* C1 O1 V2 (space group Cmcm, no. 63): HSE06 theoretical bandgap energy 0.00 eV
* CdSnSb2 (cadmium tin antimonide) (space group I-42d, no. 122), (1 1 0)-oriented surface, film thickness 13.8 Å: HSE06 theoretical bandgap energy 0.68 eV
* 3R-tungsten disulfide: HSE06+D3(BJ) theoretical bandgap energy 1.59 eV [experimental value: optical gap 2.07 eV (3R)]
* IrCoGe4 (iridium cobalt germanide) (space group P4/mmm, no. 123), (1 0 1)-oriented surface, film thickness 6.6 Å: BLYP theoretical bandgap energy 0.00 eV
* tetragonal calcium tungstate, (1 0 1)-oriented surface, film thickness 14.2 Å: vdW-DF-C09 theoretical bandgap energy 4.30 eV
* TiCo2Al3 (space group P4/mmm), (110) surface, 4.0 Å film: PBEsol+DMFT theoretical bandgap energy 0.00 eV
* CdHg2Zn2Te5 (cadmium mercury zinc telluride) (space group I-4m2, no. 119), (1 0 0)-oriented surface, film thickness 8.9 Å: HISS theoretical bandgap energy 1.96 eV
* As1 I6 Li2 Tl1, (11-20) surface slab, approximately 11 Å thick, indexed in the ordered unit cell, with Cl on the outermost I sites: HSE12 (remark: doubtful: a label or description may not fit the structure that was computed) theoretical bandgap energy 2.68 eV